DFT results

When an O atom (bonded to 3 Ga; 3.46 Å from the defect) (the lower in shift of 2 such) at interstitial H (charge +1; as a hydroxyl; nearest metals Ga at 2.4 Å, Ga at 2.4 Å, Ga at 2.5 Å, Ga at 2.5 Å and Ga at 2.6 Å) in amorphous Ga2O3 is calculated with r2SCAN (remark: not checked against measurements; a learned potential made the glass; without the cell's charged background, about 0.2 eV higher per unit of positive charge; with the core hole its sign may differ), the initial-state O 1s binding energy relative to the average for oxygen in the defect-free film is 0.06 eV and the defect-induced initial-state shift in the O 1s binding energy of the same atom is 0.59 eV.

We ran r2SCAN on an O atom (bonded to 3 Ga; 3.04 Å from the defect) at an O vacancy (charge +2; the missing O was bonded to 3 Ga; nearest metals Ga at 2.5 Å, Ga at 3.3 Å, Zn at 3.3 Å, Zn at 3.4 Å and Ga at 3.5 Å) in amorphous Ga-Zn-O with Ga:Zn = 2:1 (remark: not checked against measurements; a learned potential made the glass; includes a lasting rearrangement of the glass; without the cell's charged background, about 0.2 eV higher per unit of positive charge; with the core hole its sign may differ) and found that its initial-state O 1s binding energy relative to the average for oxygen in the defect-free film is 0.36 eV and its defect-induced initial-state shift in the O 1s binding energy of the same atom is 0.35 eV.